Simulation summary

Within RPBE on rescaled r2SCAN geometries, H trapped at a vacancy of Ta in Ta5N6 (P63/mcm) (the lowest of the inequivalent Ta sites, H next to 1 N) (remark: not checked against measurements; the real crystal is probably full of vacancies, unlike this ideal one; a site further from the vacancy may bind it more) is found to have a binding energy of interstitial H to the vacancy (positive if they attract, without zero-point energy) of 0.27 eV and a binding energy of interstitial H to the vacancy (positive if they attract, with zero-point energy from r2SCAN) of 0.31 eV.